Calculated properties

## LiGaO2 (I41/amd)
PBEsol results
remark: without LO-TO splitting
highest Γ-point phonon frequency: 573 cm^-1